the HfTiCu2Si4(001) surface [P4mm] (terminated by 2 Cu over Si and Hf) was studied in DFT (r2SCAN), where its workfunction equals 4.82 eV.
The Ca self-interstitial in CaTe2O5 [P21/c] (optimal growth conditions for forming the defect) was studied in r2SCAN with HSE06 band edges, where its defect formation energy at the valence band maximum (q = +2) equals -1.78 eV and its defect formation energy at the valence band maximum (q = 0) equals 5.24 eV.